Computed values

Crystal  Space group  Case  Theory  Remark  Result
AuAsSe  Pca2₁  -  r²SCAN+rVV10 and r²SCAN  signs depend on the cell's orientation  piezoelectric stress coefficient (e15) 0.01 C/m²; piezoelectric stress coefficient (e24) 0.18 C/m²; piezoelectric stress coefficient (e31) -0.10 C/m²; piezoelectric stress coefficient (e32) 0.10 C/m²; piezoelectric stress coefficient (e33) 0.22 C/m²
KYSiS4  P21  holes  HSE06 + spin-orbit coupling  -  Seebeck coefficient at 900 K (doping 1e+18 per cm³) 775 μV/K; Seebeck coefficient at 900 K (doping 1e+19 per cm³) 576 μV/K; Seebeck coefficient at 900 K (doping 1e+20 per cm³) 378 μV/K; Seebeck coefficient at 900 K (doping 1e+21 per cm³) 184 μV/K
BiCd₂SbO₆  R3  at a temperature of 300 K  r2SCAN  -  frequency below which heat is carried in 100 nm grains (50%) 52 cm-1; frequency below which heat is carried in 100 nm grains (90%) 272 cm-1
AgAlTeS  Cc  -  r²SCAN+rVV10  -  energy of formation -0.62 eV per atom
CeFe2Si2  I4/mmm  -  r2SCAN  -  rms displacement along one axis at 0 K (Ce) 0.032 Å; rms displacement along one axis at 0 K (Fe) 0.043 Å; rms displacement along one axis at 0 K (Si) 0.048 Å
NiGaCr₄S₈  F-43m  at a temperature of 600 K  r2SCAN  -  cubic forces at classical thermal displacements percent of harmonic 24; four phonon percent of heat carrying phonons scattering 13; tunnelling percent of conductivity 4
BaBiBS₄  C2/m  negative charge carriers (e⁻)  HSE06 + spin-orbit coupling  -  highest power factor over relaxation time (300 K) 24 ×10¹⁰ W/(m K² s); highest power factor over relaxation time (600 K) 47 ×10¹⁰ W/(m K² s); highest power factor over relaxation time (900 K) 61 ×10¹⁰ W/(m K² s)
Zn₃Te₂Se  Cc  valence-band holes  r²SCAN + spin-orbit coupling  -  Seebeck coefficient at 300 K (doping 1e+18 per cm³) 452 μV/K; Seebeck coefficient at 300 K (doping 1e+19 per cm³) 265 μV/K; Seebeck coefficient at 300 K (doping 1e+20 per cm³) 113 μV/K; Seebeck coefficient at 300 K (doping 1e+21 per cm³) 34 μV/K
Sr₃InRhO₆  R-3c  -  r2SCAN  -  strongest Raman line 462 cm-1; strongest Raman line percent of area 49; strongest Raman line efficiency 310 ×10⁻⁹ per cm per sr; total Raman efficiency 620 ×10⁻⁹ per cm per sr; mean electronic permittivity 4.52
ordered Mg₀.₂Cd₀.₈Te  I-4m2  -  HSE06 + spin-orbit coupling  -  undoped Seebeck coefficient with scattering by density of states (900 K) -873 μV/K
Pd₂PtAg  Cmmm  -  PBEsol + spin-orbit coupling  -  plasma energy 5.7 eV; root mean square Fermi speed 0.43 ×10⁶ m/s; states of both spins at Fermi level 1.00 per eV per atom; electron phonon coupling lambda 0.25; transport electron phonon coupling 0.27; phonon energy below which half of the transport coupling lies 14 meV
stannite CuZn₂GaSe₄  I-42m  at a temperature of 600 K  r2SCAN  -  cubic forces at classical thermal displacements percent of harmonic 29; four phonon percent of heat carrying phonons scattering 23; tunnelling percent of conductivity 5